Computed values

| Formula | Space group | Theory | Remark | Alloy formation enthalpy from the I4/mmm parent compounds Mn2Al and Re2Al [meV per atom] |
|---|---|---|---|---|
| AlMnRe | I4mm, tetragonal | HSE06 | doubtful: it includes the strain energy of another functional's geometry | -20.98 |